MoPoCl₂ (C2/m) by r2SCAN+U+rVV10 -> volume 27.2 Å³/atom
YbMgGe (Pnma) by r²SCAN -> volume 22.3 Å³/atom